Simulation summary

With HSE06, we obtain for As substituting for Sb in Sc4SbS3 (space group P63/mmc) (1 in 6) a density of states within about 0.4 eV of the Fermi level of 0.376 states/eV per atom.

With SevenNet-0 (machine-learned potential), we obtain for a neutral Mg-on-Zn antisite (Mg<sub>Zn</sub>) in Mg<sub>6</sub>ZnAl (space group P3m1) (72-atom supercell, referenced to the pure elements) a formation energy of 0.22 eV.